Q: What does RPBE//rev-vdW-DF2 give for the reaction Ru(C6H6)(tmm)* + O* → Ru(cyclo[CCHCHCHCHCH])(tmm)* + OH* on Ru(0001) precovered with 10.1 O per nm² (1.59 nm² cell, tmm: trimethylenemethane) (remark: only an estimate, as no saddle converged; the clean surface's cell may differ in width)?
A: The ΔE_TS relative to the clean surface (gas-phase reference for both) is 0.85 eV.

Task: estimate the rev-vdW-DF2 result for the reaction CH3CH(CH3)OH* → CH3C(CH3)OH* + H* on Rh(111) precovered with 1.9 (Cp) per nm² (1.57 nm² cell) (remark: this method missed its lab check on clean surfaces' barriers; the clean surface's cell may differ in width).
Answer: ΔE_TS relative to the clean surface (gas-phase reference for both) 0.13 eV

Task: estimate the r²SCAN+rVV10//rev-vdW-DF2 result for the reaction CH3OH* → CH3O* + H* on Mo(321) precovered with 3.0 (CH3)3CN per nm² (1.67 nm² cell) (remark: the same calculation in rev-vdW-DF2 missed its lab check on clean surfaces' barriers; the layer has a lower arrangement that the search missed; the search may have missed a lower arrangement of the layer; the clean surface's cell may differ in width).
Answer: ΔE_TS relative to the clean surface (gas-phase reference for both) 0.15 eV